When a free-standing (010) film of 10 cation layers cut from β (C2/m) Ga2O3 (indexed on a 12.2 × 3.0 × 5.8 Å cell, with 4 H2O taken up on each face per 69 Å² cell) is calculated with PBEsol on r²SCAN+rVV10 geometries (remark: not checked against measurements), the energy relative to the bulk β (C2/m) phase and free H2O at 0 K is -8.6 meV per cation.